Within DFT-r2SCAN, $\mathrm{S_{i}}$ diffusion in IrO$_{2}$ [P4$_{2}$/mnm] (kick-out ground state S_O, highest-energy saddle point along [001], nearest neighbours of S: 3 O, 2 Ir) is found to have a lower S vibrational frequency ħω normal to the jump path in a rigid host lattice of 34 meV and a vibrational quantum of S for the higher of two modes orthogonal to the reaction coordinate (rigid host) of 41 meV.

Rh(CH$_{2}$CHCH$_{2}$)(CO)$_{2}$* + H* -> Rh(CO)$_{2}$* + CH$_{3}$CHCH$_{2}$* on Al/Rh-terminated RhAl(110), H precoverage 7.9 per nm² (A = 1.01 nm²) was studied in harmonic transition-state theory on r²SCAN+rVV10//rev-vdW-DF2 (remark: the same calculation in rev-vdW-DF2 missed its lab check on clean surfaces' barriers; the barrier may be too low, as DFT didn't follow the whole path; DFT didn't follow the whole path; may be too fast, as any rise to the separated fragments isn't counted), where its log10 k$_{fwd}$ (s⁻¹ per site, unit coverages) at 200 °C equals 3.7, its log10 k$_{fwd}$ (s⁻¹ per site, unit coverages) at 300 °C equals 5.3 and its log10 k$_{fwd}$ (s⁻¹ per site, unit coverages) at 400 °C equals 6.5.

An In atom (bonded to 5 O; to 6 O without the defect; 2.46 Å from the defect) at an O vacancy (charge +2; the missing O was bonded to 2 In and 2 Ga; nearest metals Ga at 2.4 Å, In at 2.5 Å, Ga at 2.6 Å, In at 2.9 Å and In at 3.6 Å) in amorphous In-Ga-Zn oxide (In:Ga:Zn = 2:3:1) was studied in LAK on r²SCAN geometries (remark: such values missed their lab check, which had only other elements; a learned potential made the glass), where its ¹¹⁵In C_Q equals 180 MHz.

Within DFT-HSE06, a complex of O-site S and an O self-interstitial ($\mathrm{S_{O}}$–$\mathrm{O_{i}}$) in β-Ga$_{2}$O$_{3}$ [C2/m] (lowest formation energy configuration for each q) (remark: not checked against measurements) is found to have an Ω$_{rel}$ at q = 0 of 20.0 Å3, a slope of the defect formation energy versus biaxial strain in the (001) plane (tensile positive) for charge state 0 of -229 meV/% and a formation energy change per unit tensile strain under [100] uniaxial stress, defect charge 0 of -31 meV/%.

Within TASK on r²SCAN geometries, In-site-doped InSb (F-43m) with 9.0×10²⁰ Ge atoms per cm³ (6.25% of that sublattice) (non-SOC calculation, ordered array of charge-neutral dopants, undoped r2SCAN+rVV10 cell parameters) (remark: not checked against measurements) is found to have a dopant-induced VB edge shift (host-core reference) of -0.062 eV, an unfolded spectral weight of the valence band maximum of 98 %, a Ge contribution to the valence band maximum of 0.7 %, a ΔE$_{CBM}$ (doped minus undoped, host cores aligned) of -0.375 eV, a spectral weight P$_{Km}$(k) of the conduction band edge state of 85 % and a fraction of the conduction band edge state on germanium of 7.4 %.

Within r²SCAN+rVV10, one HCl molecule on free-standing monolayer h-BN, 13-atom hole (three rings about one B), 9 rim atoms each with one H (remark: r2SCAN+rVV10 missed its lab check on the few such cases measured) is found to have an adsorption energy E$_{ads}$ in the physisorbed state (negative when bound) of -0.295 eV and an energy barrier E$_{b}$ for crossing the membrane from the physisorption well of 0.108 eV.

Within rev-vdW-DF2, the elementary step HCHO(ad) → CH$_{2}$(ad) + O(ad) on acac-modified Rh(111) (ligand density 1.9 nm⁻²) (1.57 nm² cell, acac: acetylacetonate) is found to have a C-O separation at the saddle point for the dissociating bond of 2.08 Å, an imaginary frequency of the transition state (magnitude, rigid slab) of 411 1/cm, a total net Bader charge of the adsorbed species in the TS geometry of -0.68 e and a zero-point energy correction to the forward activation energy of -0.07 eV.

Ba on Hf's site next to S on O's site in monoclinic HfO2 [P21/c] (charge -2, on the O site with 3 Hf at 2.04 to 2.14 Å, atom: S with 4 Hf at 2.40 to 3.22 Å, 9 O at 2.63 to 3.07 Å and 1 Ba at 2.87 Å, part of the defect) was studied in DFT-r2SCAN, where its ground-state partial charge on sulfur from Bader analysis equals -1.16 e.

A complex of Ga-site Be and Ga-site Be (BeGa–BeGa) in α-GaN (lowest formation energy configuration for each q) was studied in DFT-HSE06 (remark: the pair may not be bound; not checked against measurements), where its thermodynamic transition level ε(-1/-2) relative to the valence band maximum at a hydrostatic volumetric strain of -1.5% equals 1.185 eV, its thermodynamic transition level ε(-1/-2) relative to the valence band maximum at a hydrostatic volumetric strain of +1.5% equals 1.282 eV, its Fermi level above E$_{V}$ at which the stable charge state changes between -1 and -2, with -2% biaxial strain in the (001) plane equals 1.164 eV, its Fermi level above E$_{V}$ at which the stable charge state changes between -1 and -2, with +2% biaxial strain in the (001) plane equals 1.120 eV, its (-1/-2) charge transition level above the VBM at -1% strain under uniaxial stress along [100], most favorable defect orientation equals 1.189 eV and its (-1/-2) charge transition level above the VBM at +1% strain under uniaxial stress along [100], most favorable defect orientation equals 1.202 eV.

A Ga atom (bonded to 4 O; to 5 O without the defect; 2.78 Å from the defect) at interstitial H (charge -1; as a hydroxyl; nearest metals Ga at 2.4 Å, Ga at 2.4 Å, Ga at 2.5 Å, In at 2.6 Å and Ga at 2.8 Å) in amorphous In-Ga-Zn-O (In:Ga:Zn = 1:4:1) was studied in HSE06 on r²SCAN geometries (remark: such values missed their lab check; a learned potential made the glass; metals trap two of the electrons, and in HSE06 such forms are almost never as stable as charge +1; includes a lasting rearrangement of the glass), where its ⁷¹Ga QCC (C_Q) equals -23.1 MHz.

an N(Si)2 dangling-bond defect near the Si(001)/Si$_{2}$N$_{2}$O interface (0.9 Å into the amorphous Si2N2O from interface 1, total charge +1, reaction: N-H → bare N + H in a nearby bond) was studied in HISS (remark: one path at one site in one model; the atom ends bonded to another, not bare; an end point may not be fully relaxed; not checked against measurements), where its final-state energy vs. neutral passivated site plus a hole at E$_{V}$ of Si equals 1.92 eV.

Within transition-state theory with Eckart tunneling on ωB97M-V//ωB97X-D3(BJ), the gas-phase protolysis WO2ClI + HI → WO2I2 + HCl (remark: this method missed its lab check on rates) is found to have a log10 of the high-pressure-limit rate constant (cm³ molecule⁻¹ s⁻¹) at 100 °C of -23.6, a log10 of the high-pressure-limit rate constant (cm³ molecule⁻¹ s⁻¹) at 200 °C of -21.5, a log10 of the high-pressure-limit rate constant (cm³ molecule⁻¹ s⁻¹) at 300 °C of -20.1 and a log10 of the high-pressure-limit rate constant (cm³ molecule⁻¹ s⁻¹) at 400 °C of -19.1.

A (110) slab of O$_{2}$Ti [I4$_{1}$/amd] (anatase structure, 16.0 Å slab, relaxed in the 1×1 cell, cut between atomic planes 1.34 Å apart, with Ti and O outermost on both sides, for the outermost O atom) was studied in DFT-r2SCAN (remark: may depend on the slab's thickness; the clean faces are a reconstruction, which may need heat to form), where its outward displacement from the ideal bulk position equals -0.12 Å, its in-plane displacement from the bulk position equals 1.38 Å, its Bader charge equals -1.03 e and its minimum O-Ti distance equals 1.807 Å.

Ce(C$_{2}$H$_{4}$O$_{7}$P$_{2}$)(H$_{2}$O)$_{4}$⁻ (aq) (roughly pentagonal bipyramidal, doublet, ligand bound by 3 phosphoryl O, protonated at alcohol O; ligand, in any protonation state: 1-hydroxyethane-1,1-diphosphonate) was studied in B3LYP-D4/C-PCM with 12 explicit outer waters, where its Ce–O(ligand phosphoryl) bond distance (mean) equals 2.479 Å, its Ce–water bond distance (avg.) equals 2.586 Å, its hydrogen-bond number N$_{HB}$ (donor: solute, acceptor: outer waters) equals 7 and its number of hydrogen bonds donated to the solute by outer-shell water molecules equals 10.

An O atom (neighbours Ga at 1.85 Å (which has 2 O), Zn at 1.96 Å (4 O), Zn at 2.02 Å (4 O); 3.02 Å from the defect) at an O vacancy holding one H (charge 0; as H on metal; the missing O was bonded to 2 Ga and 1 Zn; nearest metals Zn at 1.7 Å, Ga at 2.1 Å, Ga at 2.5 Å, Ga at 3.0 Å and Ga at 3.2 Å) in amorphous Ga-Zn mixed oxide with a molar Ga-to-Zn ratio of 2:1 was studied in DFT-r2SCAN (remark: not checked against measurements; a learned potential made the glass; it may ionize in a larger cell; this form is never the stable one in HSE06), where its ¹⁷O Fermi contact term equals -80.0 MHz, its smallest-magnitude principal component of the oxygen-17 hyperfine interaction equals -65.0 MHz, its principal ¹⁷O HFCC (middle in magnitude) equals -65.0 MHz and its ¹⁷O hyperfine tensor eigenvalue of greatest magnitude equals -111 MHz.

Within DFT-HSE06, a near-interface V_Si at SiO$_{2}$/4H-SiC(1$\bar{1}$00) (site coordinated to 4 C in the 4H-SiC layer, at a distance of 2.8 Å from interface 1) (remark: one site in one model; the defect moves or rebonds away from this site) is found to have a net spin moment of the cell at charge +2 of 0.00 μB and a minimum C–C distance across the vacancy (q = +2) of 1.51 Å.